Simulation summary

## self-trapped holes (a peroxide at charge +2) in amorphous Ga2O3, on atoms within a few Å of an O site at the top of the valence band, originally bonded to Ga at 1.81 Å, Ga at 1.90 Å, Ga at 1.94 Å
r2SCAN meta-GGA results
remark: a learned potential made the glass; not checked against measurements, and a related check on crystals missed; one site in one model; includes a lasting rearrangement of the glass
(0/2+) thermodynamic transition level below the conduction band edge: 2.43 eV
(0/2+) thermodynamic transition level above the valence band edge: 0.08 eV

## a-In–Ga–Zn–O with cation ratio In:Ga:Zn = 1:3:6, O atom (bonded to 3 Ga and 1 Zn at 1.91 to 2.34 Å), defect-free, melt-quenched sample 1
r2SCAN with semicore states results
remark: such values missed their lab check; a learned potential made the glass
oxygen-17 quadrupolar coupling C_Q: -2.46 MHz

## fcc Rh(111) with one adsorbed N atom per cell, 100 Å² surface cell
r2SCAN + Boltzmann transport results
remark: this method missed its lab check
diffuse scattering fraction 1 - p (0 for specular scattering): 0.790
surface-scattering contribution to the resistivity–thickness product per surface, thick-film limit: 4.10 μΩ cm nm
diffuse surface scattering cross section per defect: 15.6 Å²
rise in ρd above the clean-surface value, normalised to one defect per nm²: 0.81 μΩ cm nm

## Pca2₁ Hf0.5Zr0.5O2 with 12.5% Ga on cation sites, compensated by vacancies on 3.12% of O sites, (001) thin film under 0% biaxial strain, one quasirandom Hf14Zr14Ga4O62 supercell
r2SCAN+rVV10 results
effective coordination number around Ga: 5.1
average bond length of Ga: 1.960 angstrom
effective coordination number around Hf: 6.4
average bond length of Hf: 2.116 angstrom
effective coordination number around Zr: 6.4
average bond length of Zr: 2.130 angstrom

## monoclinic HfO2 [P21/c], vacancy of O next to a vacancy of O, charge +1, spin 1/2, on the O site with 4 Hf at a mean 2.20 Å and the O site with 3 Hf at a mean 2.08 Å, about C1 symmetry, nucleus: Hf with 6 O at 2.03 to 2.22 Å, with the most spin
HSE06 hybrid DFT results
remark: hardly checked against measurements for such a metal; the orbital term is left out, and may be large; the isotropic part lacks core polarization
A_iso(¹⁷⁷Hf): 118 MHz
¹⁷⁷Hf anisotropic hyperfine parameter b (A∥ = a + 2b): 10.9 MHz

## gas-phase dipolar dissociation e⁻ + Te(CF3) → CF3⁺ + Te⁻ + e⁻
CCSD(T)//ωB97X-D3(BJ) results
remark: not checked against measurements
thermochemical threshold at 0 K: 9.27 eV

## nitrided SiO2 on the polar faces of 4H-SiC, Si atom (bonded to 4 O at 1.61 to 1.65 Å; 2.8 Å from the defect's centre; 2.1 Å into the amorphous SiO2 from the interface at the C face (000-1) of 4H-SiC) at interstitial O (charge 0; 0.5 Å into the 4H-SiC from the interface at the C face (000-1) of 4H-SiC) in a stack
HSE06 ΔSCF results
remark: atoms' shifts narrowly missed their lab check; one small model of the interface; a lower structure may be missing; the frozen core made Si's shifts 12% too large in test molecules
Si 2p BE shift vs. the same atom without the defect: 0.05 eV

## bare TiN(100), N atom (bonded to O, and to Ti of the surface) of intact adsorbed NO, coverage 0.86 per nm²
r2SCAN ΔSCF on r2SCAN+rVV10 geometries results
remark: its lab check passed, but had no case like this
Fermi-referenced N 1s XPS binding energy calibrated to a single measured peak: 397.04 eV
XPS chemical shift of N 1s from the substrate component: -0.18 eV
initial-state term of ΔEB(N 1s) relative to the substrate line: 0.28 eV
N 1s XPS shift due to final-state effects, measured from the substrate's own peak: -0.46 eV

## cubic indium(III) oxide, Fe on the In site (Fe_In), charge 0, spin 5/2, on the In site with 6 O at a mean 2.19 Å, about C2 symmetry, nucleus: In with 6 O at 2.12 to 2.24 Å, 3.35 Å from the atom with the most spin, mean of 2 alike
r2SCAN on HSE06 geometries results
remark: the isotropic part lacks core polarization
A_iso(¹¹⁵In): -1.00 MHz
axial hyperfine parameter b for indium-115 (with A∥ = a + 2b): 0.45 MHz

## GaEt3 adsorbed on amorphous Si3N4 with 4.3 NH2 and 4.3 NH per nm², associative (non-dissociative) adsorption at 0.86 nm⁻²
r2SCAN+rVV10 results
remark: one small patch, and a learned potential made the glass; the surface is metastable, as it has a lower form
d_min(Ga_ads-N_surf): 2.15 angstrom
largest change in gallium-carbon bond length on adsorption: 0.031 angstrom

## vapor-phase oxidative addition (OA) step IrCl3 + NH3 → IrH(NH2)Cl3
PBE0-D3(BJ)//ωB97X-D3(BJ) results
remark: the same calculation in ωB97M-V missed its lab check on transition metals' reaction enthalpies; a ground state's spin is unsure; strong spin-orbit coupling is left out
ΔH of reaction at 298 K: -48.7 kJ/mol

## pair of neutral S and Sc atoms in vacuum, putative electronic ground state
scalar-relativistic r2SCAN results
energy of the next electron configuration found above the lowest at 0.15 Å separation: 0.42 eV
energy of the next electron configuration found above the lowest at 0.2 Å separation: 0.11 eV
energy of the next electron configuration found above the lowest at 0.25 Å separation: 0.95 eV
energy of the next electron configuration found above the lowest at 0.35 Å separation: 0.59 eV
energy of the next electron configuration found above the lowest at 0.4 Å separation: 0.04 eV
energy of the next electron configuration found above the lowest at 0.45 Å separation: 0.39 eV